{"compound": "KTaSe3", "space_group": "No. 36", "method": "r²SCAN+rVV10", "E_f [eV/atom]": -1.09}
{"compound": "Cu2BeS2", "space_group": "I-42d", "method": "HSE06 hybrid DFT", "E_f [eV/atom]": -0.60}